## hexagonal silicon carbide (SiC) (P6$_{3}$mc), interstitial C at the C core of the Frank partial of vacancy type, 4H polytype, Burgers vector 1/4[0001], line along ⟨11-20⟩, fault plane (0001), lowest core structure found, one defect per 12.3 Å of line
r2SCAN meta-GGA results
remark: this method missed its lab check in Si; the core shifts or is rebuilt, so it depends on the defects' spacing; may include the metastable core's own relaxation
binding energy to the dislocation (positive if they attract, charge 0): 5.14 eV
binding energy to the dislocation (positive if they attract, charge +2): 4.79 eV
binding energy to the dislocation (positive if they attract, charge +1): 4.92 eV